Formula & System & Functional & Remark & Quadrupole coupling C_Q of ⁷¹Ga [MHz] \\
\hline
a-InGaZnO4 at a low density of 4.75 g/cm³ & Ga atom (bonded to 4 O; 3.46 Å from the defect) at interstitial H (charge -1; as H on metal; nearest metals Zn at 1.7 Å, In at 1.8 Å, Zn at 2.9 Å, In at 3.2 Å and Ga at 3.3 Å) & LAK on r²SCAN geometries & such values missed their lab check; a learned potential made the glass; usually not the lowest form at this charge & 18.3 \\